DFT results

Crystal, Functional, Remark, Result
MoN on an AlN(10-10) substrate, r2SCAN with HSE06 band edges, this method failed its lab check, Schottky barrier Φ_n 3.21 eV; Schottky barrier Φ_p 2.39 eV
TaGe2 on a SiGe(110) substrate, r2SCAN with HSE06 band edges, -, Schottky barrier Φ_n 0.59 eV; Schottky barrier Φ_p 0.45 eV
NbB2(10-11)/CuPN2(100) Schottky contact, r2SCAN+rVV10 with HSE06 band edges, this method failed a lab check: a barrier's change between two metals on one substrate, Schottky barrier Φ_n 2.20 eV; Schottky barrier Φ_p 1.09 eV
Nb21S8(100)/YBO3(100) Schottky contact, r2SCAN+rVV10 with HSE06 band edges, this method failed a lab check: a barrier's change between two metals on one substrate, Schottky barrier Φ_n 2.66 eV; Schottky barrier Φ_p 4.46 eV
a-B2O3–InGaP2 interface, r2SCAN with hybrid band edges, a learned potential made the glass; this method failed its lab check, electron barrier from the semiconductor into the insulator 4.426 eV; hole barrier from the semiconductor into the insulator 4.216 eV
"Ta5Si3 on a Si(111) substrate, with Cl segregation", r2SCAN with HSE06 band edges, this method failed its lab check, Schottky barrier Φ_n 0.37 eV; Schottky barrier Φ_p 0.74 eV
RhSn on AlP(110), r2SCAN with HSE06 band edges, this method failed its lab check, Schottky barrier Φ_n 0.79 eV; Schottky barrier Φ_p 1.47 eV
"SrSi on a Si(111) substrate, with Li segregation", r2SCAN with HSE06 band edges, this method failed its lab check, Schottky barrier Φ_n 0.72 eV; Schottky barrier Φ_p 0.40 eV
Cu6Sn5(100)/ScBO3(10-14) Schottky contact, r2SCAN+rVV10 with HSE06 band edges, this method failed a lab check: a barrier's change between two metals on one substrate, Schottky barrier Φ_n 2.02 eV; Schottky barrier Φ_p 4.30 eV
V3Si on InAlP2(001), r2SCAN with HSE06 band edges, this method failed a lab check: a barrier's change between two contacts on one III–V crystal; this method failed a lab check: a barrier's change between two nitrides or other such compounds on Si or Ge, Schottky barrier Φ_n 0.98 eV; Schottky barrier Φ_p 1.25 eV
SrSn2As2(0001)/SrTa2O6(101) Schottky contact, r2SCAN+rVV10 with HSE06 band edges, this method failed a lab check: a barrier's change between two metals on one substrate, Schottky barrier Φ_n 0.94 eV; Schottky barrier Φ_p 3.86 eV
ZrNi2Ga on AlAs(110), r2SCAN with HSE06 band edges, this method failed its lab check, Schottky barrier Φ_n 0.86 eV; Schottky barrier Φ_p 1.14 eV
VPd3 on an O-terminated diamond(001) substrate, r2SCAN with HSE06 band edges, this method failed its lab check, Schottky barrier Φ_n 3.31 eV; Schottky barrier Φ_p 1.98 eV
Ti5Sn3 on SiGe(001), r2SCAN with HSE06 band edges, this method failed its lab check, Schottky barrier Φ_n 0.76 eV; Schottky barrier Φ_p 0.28 eV
Cu6Sn5(110)/SiO2(101) (P41212) Schottky contact, r2SCAN+rVV10 with HSE06 band edges, this method failed a lab check: a barrier's change between two metals on one substrate, Schottky barrier Φ_n 3.39 eV; Schottky barrier Φ_p 4.16 eV
C2/m CoGe(001) on P-4m2 AlInP2(001) [zincblende (100)], r2SCAN+rVV10 with HSE06 band edges, this method failed a lab check: a barrier's change between two metals on one substrate, Schottky barrier Φ_n 1.21 eV; Schottky barrier Φ_p 0.98 eV
monolayer ZrSe3 on Ir(111), r2SCAN+rVV10 with HSE06 band edges, "the sheet didn't stay whole; this method failed a lab check: a barrier's change between two contacts, against spectra", Schottky barrier Φ_n 0.207 eV; Schottky barrier Φ_p 1.017 eV
"PdSi on Si(001), with segregated Sr", r2SCAN with HSE06 band edges, this method failed its lab check, Schottky barrier Φ_n 0.40 eV; Schottky barrier Φ_p 0.72 eV
HfN on a GaN(0001) substrate, r2SCAN with HSE06 band edges, this method failed its lab check, Schottky barrier Φ_n 0.65 eV; Schottky barrier Φ_p 2.50 eV
NiAs2 on a 4H-SiC(0001) substrate, r2SCAN with HSE06 band edges, this method failed its lab check, Schottky barrier Φ_n 1.38 eV; Schottky barrier Φ_p 1.76 eV
CuZn on ZnO(10-10), r2SCAN with HSE06 band edges, this method failed its lab check, Schottky barrier Φ_n 0.03 eV; Schottky barrier Φ_p 2.47 eV
TiNi2Ga on a Si(001) substrate, r2SCAN with HSE06 band edges, this method failed its lab check, Schottky barrier Φ_n 0.38 eV; Schottky barrier Φ_p 0.74 eV
a-BeO–single-layer MoS2 interface, r2SCAN with hybrid band edges, a learned potential made the glass; this method failed its lab check, electron barrier from the semiconductor into the insulator 4.102 eV; hole barrier from the semiconductor into the insulator 2.145 eV
hexagonal La(0001)/LiCl(100) Schottky contact, r2SCAN+rVV10 with HSE06 band edges, this method failed a lab check: a barrier's change between two metals on one substrate, Schottky barrier Φ_n 1.70 eV; Schottky barrier Φ_p 6.19 eV
P21/c Pd7Se2(001) on P4/nmm LaCuOSe(101), r2SCAN+rVV10 with HSE06 band edges, this method failed a lab check: a barrier's change between two metals on one substrate, Schottky barrier Φ_n 1.86 eV; Schottky barrier Φ_p 0.76 eV
VPt on a Si(111) substrate, r2SCAN with HSE06 band edges, this method failed its lab check, Schottky barrier Φ_n 0.51 eV; Schottky barrier Φ_p 0.61 eV
Sc3FeC4 on a Si(001) substrate, r2SCAN with HSE06 band edges, this method failed its lab check, Schottky barrier Φ_n 0.19 eV; Schottky barrier Φ_p 0.93 eV
Ga on 4H-SiC(0001), r2SCAN with HSE06 band edges, this method failed its lab check, Schottky barrier Φ_n 1.28 eV; Schottky barrier Φ_p 1.86 eV
HfNi2Ga on c-BN(001), r2SCAN with HSE06 band edges, this method failed its lab check, Schottky barrier Φ_n 2.98 eV; Schottky barrier Φ_p 2.80 eV
NbAl3 on Si(111), r2SCAN with HSE06 band edges, this method failed its lab check, Schottky barrier Φ_n 0.61 eV; Schottky barrier Φ_p 0.51 eV
TiOs on an InGaAs2(110) substrate, r2SCAN with HSE06 band edges, this method failed its lab check, Schottky barrier Φ_n -0.32 eV; Schottky barrier Φ_p 0.84 eV
R-3m Pt3Te4(0001) on Imma MgB7(001), r2SCAN+rVV10 with HSE06 band edges, this method failed a lab check: a barrier's change between two metals on one substrate, Schottky barrier Φ_n 0.52 eV; Schottky barrier Φ_p 1.63 eV